With SevenNet-0 (machine-learned potential), we obtain for the ruthenium iridium nickel silicide RuIrNiSi$_6$ (I4mm) a formation energy of -0.4 eV per atom.

Calculations on the Mn-Fe-Al compound MnFe$_2$Al (I4/mmm) with LDA (remark: doubtful: it includes the strain energy of another functional's geometry) yield a formation energy of -0.2 eV per atom.

Calculations on the Mn-Pt compound MnPt$_3$ (P4/mmm) with vdW-DF2 (remark: not the ground state; doubtful: it includes the strain energy of another functional's geometry) yield a formation energy of -0.3 eV per atom.

With PET-OMat-S+D3(BJ) (machine-learned potential), we obtain for CK$_4$PbSe (R3m) a formation energy of 0.0 eV per atom.

Calculations on Ga2Al2N3P (P3m1) with PBE yield a formation energy of -0.6 eV per atom.

Calculations on ordered LiTa$_{0.5}$Nb$_{0.5}$O$_3$ (Pmm2) with PBEsol yield a formation energy of -2.7 eV per atom.

With PBE, we obtain for CaPbHf2O6 (P4/mmm) (remark: doubtful: it includes the strain energy of another functional's geometry) a formation energy of -3.0 eV per atom.

With LDA, we obtain for ordered MoS$_{0.5}$Se$_{1.5}$ (P$\bar{3}$m1) (P$\bar{3}$m1 configuration, 20% heteroatomic pairs) (remark: doubtful: it includes the strain energy of another functional's geometry) a formation energy of -0.8 eV per atom.

Calculations on HfZr3CN3 (R3m) with PBEsol yield a formation energy of -1.7 eV per atom.

Calculations on ordered SnS$_{1.5}$Se$_{0.5}$ (P$\bar{3}$m1) with r2SCAN+D3(BJ) yield a formation energy of -0.2 eV per atom.

Calculations on trigonal Mg₃SSeTe (P3m1, no. 156) with PET-OMat-S+D3(BJ) (machine-learned potential) yield a formation energy of -1.1 eV per atom.

With r2SCAN+rVV10, we obtain for the bismuth oxide BiO$_2$ (I4$_1$/amd) a formation energy of -1.1 eV per atom.